## non-crystalline In–Ga–Zn oxide with [In]:[Ga]:[Zn] = 1:1:4, O atom (neighbours Ga at 1.85 Å (which has 3 O), Ga at 1.90 Å (4 O), In at 2.14 Å (5 O); 2.93 Å from the defect) at an O vacancy holding one H (charge -1; as H on metal; the missing O was bonded to 1 Ga and 3 Zn; nearest metals Ga at 1.7 Å, Zn at 2.0 Å, Zn at 2.5 Å, Zn at 2.6 Å and Zn at 3.3 Å)
r2SCAN ΔSCF results
remark: not checked against measurements; a learned potential made the glass; it may ionize in a larger cell; metals trap two of the electrons, and in HSE06 such forms are almost never as stable as charge +1; includes a lasting rearrangement of the glass; without the cell's charged background, about 0.2 eV higher per unit of positive charge
O 1s core-level shift (CLS) from the mean O binding energy in the pristine film: -0.23 eV

## alpha-Al2O3 in R-3c, Hf on Al's site, charge +1, atom: O with 3 Al at 1.85 to 2.02 Å and 1 Hf at 1.97 Å, 2.0 Å from the defect
r2SCAN ΔSCF results
remark: such values missed their lab check
O 1s XPS chemical shift relative to the defect-free host: 0.68 eV
initial-state O 1s binding-energy shift with respect to the pristine crystal: 0.90 eV
core-hole screening component of the oxygen 1s XPS chemical shift vs. the defect-free crystal: -0.22 eV

## non-crystalline In–Ga–Zn oxide with [In]:[Ga]:[Zn] = 3:1:2, O atom (of a hydroxyl; neighbours Zn at 1.97 Å (which has 3 O), In at 2.15 Å (6 O), In at 2.35 Å (5 O); H at 1.024 Å; 1.02 Å from the defect) at an O vacancy holding two H (charge +2; as one H on metal and a hydroxyl; the missing O was bonded to 1 In, 1 Ga and 2 Zn; nearest metals Zn at 1.7 Å, Ga at 2.0 Å, Zn at 2.1 Å, In at 3.0 Å and Ga at 3.4 Å)
LAK ΔSCF on r2SCAN geometries results
remark: a learned potential made the glass; includes a lasting rearrangement of the glass; without the cell's charged background, about 0.2 eV higher per unit of positive charge
O 1s core-level shift (CLS) from the mean O binding energy in the pristine film: 1.31 eV

## non-crystalline In–Ga–Zn oxide with [In]:[Ga]:[Zn] = 2:1:1, O atom (neighbours Ga at 1.87 Å (which has 5 O), In at 2.06 Å (6 O), In at 2.10 Å (5 O)), undefected host, quenched structure no. 3
LAK ΔSCF on r2SCAN geometries results
remark: not checked against measurements; a learned potential made the glass
O 1s core-level shift (CLS) from the mean O binding energy in the pristine film: -0.09 eV

## monoclinic HfO2, P-for-Hf substitution, charge -1, atom: O with 1 P at 1.65 Å and 2 Hf at 2.12 to 2.24 Å, 1.6 Å from the defect
PBEsol ΔSCF on r2SCAN geometries results
remark: such values missed their lab check
ΔEB(O 1s) relative to the same site in the perfect lattice: 0.84 eV
O 1s XPS chemical shift vs. the mean of all oxygen sites in the defect-free crystal: 0.60 eV

## amorphous In-Zn oxide (In:Zn = 1:1), O atom (of a hydroxyl; neighbours Zn at 1.96 Å (which has 4 O), Zn at 2.03 Å (5 O), Zn at 2.07 Å (5 O); H at 1.017 Å; 1.02 Å from the defect) at interstitial H (charge +1; as a hydroxyl; nearest metals Zn at 2.2 Å, Zn at 2.4 Å, Zn at 2.5 Å, In at 2.6 Å and In at 2.7 Å)
HSE06 ΔSCF on r2SCAN geometries results
remark: a learned potential made the glass; includes a lasting rearrangement of the glass; without the cell's charged background, about 0.2 eV higher per unit of positive charge
O 1s core-level shift (CLS) from the mean O binding energy in the pristine film: 1.33 eV

## amorphous In-Ga-O with In:Ga = 1:2, O atom (neighbours Ga at 1.88 Å (which has 4 O), Ga at 1.89 Å (4 O), In at 2.27 Å (5 O); 2.92 Å from the defect) at an O vacancy holding one H (charge +1; as H on metal; the missing O was bonded to 2 In and 1 Ga; nearest metals Ga at 1.9 Å, In at 2.2 Å, In at 2.4 Å, Ga at 3.0 Å and Ga at 3.4 Å)
HSE06 ΔSCF on r2SCAN geometries results
remark: not checked against measurements; a learned potential made the glass; without the cell's charged background, about 0.2 eV higher per unit of positive charge
O 1s core-level shift (CLS) from the mean O binding energy in the pristine film: 0.49 eV

## low-density a-InGaZnO4 (ρ = 4.75 g/cm³), O atom (neighbours Ga at 1.80 Å (which has 4 O), Zn at 1.95 Å (4 O), In at 2.13 Å (5 O)), undefected host, quenched structure no. 7
r2SCAN ΔSCF results
remark: not checked against measurements; a learned potential made the glass
O 1s core-level shift (CLS) from the mean O binding energy in the pristine film: -0.26 eV

## non-crystalline In–Ga–Zn oxide with [In]:[Ga]:[Zn] = 1:1:2, O atom (neighbours Ga at 1.88 Å (which has 5 O), In at 2.04 Å (5 O), In at 2.18 Å (4 O); 3.87 Å from the defect) at an O vacancy holding one H (charge -1; as H on metal; the missing O was bonded to 1 In, 1 Ga and 2 Zn; nearest metals In at 1.7 Å, In at 2.1 Å, Zn at 2.2 Å, Ga at 2.7 Å and Zn at 3.2 Å)
LAK ΔSCF on r2SCAN geometries results
remark: not checked against measurements; a learned potential made the glass; metals trap two of the electrons, and in HSE06 such forms are almost never as stable as charge +1; includes a lasting rearrangement of the glass; without the cell's charged background, about 0.2 eV higher per unit of positive charge
O 1s core-level shift (CLS) from the mean O binding energy in the pristine film: -0.45 eV

## baddeleyite (ZrO2), O self-interstitial paired with a Ge-for-Zr substitution, charge -2, on the O site with 3 Zr at 2.05 to 2.16 Å, atom: O with 3 Zr at 2.04 to 2.28 Å and 4 O at 2.42 to 2.61 Å, part of the defect
HSE06 ΔSCF on r2SCAN geometries results
remark: such values missed their lab check
O 1s XPS chemical shift vs. the mean of all oxygen sites in the defect-free crystal: -1.33 eV

## SiO2 (amorphous, dried, strained and exposed Si, free OH: 1.4/nm²), O atom (in C8H11O2Si; bonded to C and Si; one of 2 alike) of reacted SiPh(OMe)3 (split into C8H11O2Si (on O) and CH3O (on Si)), surface coverage 0.69 nm⁻²
HSE06 ΔSCF on r2SCAN+rVV10 geometries results
remark: not checked against measurements; one small patch, and a learned potential made the glass; the surface is metastable, as it has a lower form; other products may be lower
core-level O 1s binding-energy shift (relative to O bonded to C and Si in gaseous SiPh(OMe)3): -0.84 eV

## amorphous In-Ga-Zn oxide (In:Ga:Zn = 4:2:3), hydroxyl's O at interstitial H (charge +1)
r2SCAN ΔSCF results
remark: a learned potential made the glass; without the cell's charged background, about 0.2 eV higher per unit of positive charge; some sites aren't minima in HSE06; some sites include a lasting rearrangement of the glass
mean O 1s core-level binding-energy shift over 23 sites (relative to the O mean in the defect-free film): 1.37 eV
O 1s binding energy minus its mean over O atoms in the defect-free film, lowest of 23 sites: 0.64 eV
O 1s chemical shift with respect to the average O 1s binding energy in the defect-free film, highest of 23 sites: 1.94 eV
mean O 1s binding-energy shift of the 6 sites coordinated by 2 In and 1 Zn, referenced to the mean for O in the defect-free film: 1.32 eV
ΔEB(O 1s) relative to the O average in the defect-free film (mean of the 3 sites coordinated to 3 In): 1.50 eV
mean O 1s binding-energy shift of the 6 sites coordinated by 1 In and 2 Zn, referenced to the mean for O in the defect-free film: 1.58 eV